Rb2PdCr9S16 in P1
functional: r²SCAN
volume: 19.1 Å³/atom

U2VO7(PO4) in I-4m2
functional: GGA-PBEsol
volume: 19.5 Å³/atom